r²SCAN+U run on CuNa4PoO6 (No. 15) finished: width of the fully spin-polarized energy window below the VBM = 0.44 eV, CBM offset between the two spin channels = 0.07 eV
r2SCAN run on La3MnAlSe7 (P63) finished: Curie-Weiss temperature θ_CW = -332 K, minimum spin-wave velocity = 1.3 km s⁻¹
r²SCAN+rVV10 run on BiKCl6 (No. 1) finished: electron mass 12° off the [1−1−1] direction = 2.7 mₑ, electron mass 17° off the [110] direction = 16 mₑ, electron mass 14° off the [1−11] direction = 30 mₑ
r2SCAN run on BiRhSb (No. 14) finished: real part of the dielectric function at 633 nm = 17, Im(ε) at 633 nm = 26
r2SCAN run on Y2Ni3AlSi4 (P-4m2) finished: elastic modulus c11 = 237 GPa, elastic modulus c12 = 59.9 GPa, elastic modulus c13 = 111 GPa, elastic modulus c33 = 206 GPa, elastic modulus c44 = 89.6 GPa, elastic modulus c66 = 69.7 GPa
r2SCAN run on Al4Ru5Si (No. 123) finished: Ru 4d electron count per atom (filled states) = 7.6, occupied Ru 4d band center relative to the Fermi level = -2.30 eV, Al 3p electron count per atom (filled states) = 2.0, occupied Al 3p band center relative to the Fermi level = -3.79 eV, Si 3p electron count per atom (filled states) = 2.5, occupied Si 3p band center relative to the Fermi level = -4.68 eV
r2SCAN run on BaW2O9Te (No. 62) finished: CBM effective mass = 16.00 mₑ
r²SCAN+rVV10 run on C17H23Cl2N3O2Zn (No. 1) finished: elastic modulus c11 = 23.6 GPa, elastic modulus c12 = 8.6 GPa, elastic modulus c13 = 7.0 GPa, elastic modulus c22 = 18.6 GPa, elastic modulus c23 = 7.2 GPa, elastic modulus c33 = 15.3 GPa
r2SCAN run on Fe2AgS3 (No. 14) finished: formation energy per atom = -0.5 eV/atom
r²SCAN+rVV10 run on Bi3La8SbTe4 (No. 166) finished: volume = 35 A^3/atom
r²SCAN+U run on PuYbSi2O7 (No. 5) finished: energy above the hull (EAH) = 0.0 meV atom⁻¹, calculated density = 6.63 g/cm3
r2SCAN run on Al2Au5 (No. 15) finished: elastic modulus c44 = 30.0 GPa, elastic modulus c55 = 34.5 GPa, elastic modulus c66 = 37.2 GPa, elastic modulus c15 = 18.3 GPa, elastic modulus c25 = -6.7 GPa, elastic modulus c35 = 21.7 GPa
HSE06 run on FeLiSi2O6 (No. 14) finished: theoretical minimum direct energy gap = 4.10 eV
r²SCAN+rVV10 run on SnGeSe2 (Pmc21), 119Sn Mössbauer spectrum finished: isomer shift (IS) at the Sn site relative to CaSnO3 or SnO2 = 3.37 mm/s, Sn quadrupole splitting = 0.91 mm/s, V_zz at the Sn nucleus = -10.7 ×10²¹ V/m², EFG asymmetry (Sn) = 0.37
r2SCAN run on PdMg4 (No. 88) finished: bare intraband plasma frequency ħω_p = 5.29 eV, minimum unscreened plasma energy over polarizations = 5.05 eV, first (lowest) plasmon energy = 10.72 eV, plasmonic FOM (−Re ε/Im ε) at 633 nm = 2.4, percentage of solar radiation absorbed by an opaque slab = 14 %, visible light transmission (VLT) through a 10 nm film = 31 %
r2SCAN run on AgLaO (No. 129) finished: elastic shear modulus = 22.2 GPa, Young modulus = 59.7 GPa, transverse contraction ratio = 0.34, calculated density = 6.80 g/cm3, K = 62.4 GPa, universal elastic anisotropy (A_U) = 1.9